DFT results

We ran SevenNet-l3i5 (machine-learned potential) on SrCu2 (Fd-3m) and found that its longitudinal speed of sound in a polycrystal is 3.809 km/s, its transverse speed of sound in a polycrystal is 1.968 km/s and its elastic Debye temperature is 243.7 K.